Simulation summary

ωB97M-V/SMD//B3LYP-D4 predicts that aqueous HF/H3O⁺ cleavage of the Ge–Ge bond in GeH(GeH3)2–GeH3, a cluster model for germanium (3 more H2O in the explicit shell, preassociated etchant at 1 mol/L, dissociative (bond breaks first)) (remark: this method missed its lab check; no saddle was found, so a constrained structure stands in for it) has a Gibbs free energy of TS2 (Ge–F bond formation with H transfer) relative to the separated reactants at 25 °C of 122.3 kJ/mol.